Simulation summary

r2SCAN meta-GGA run on Si(001) contacted by Zr3Cu4Si2 finished: interfacial energy σ = 0.44 J/m2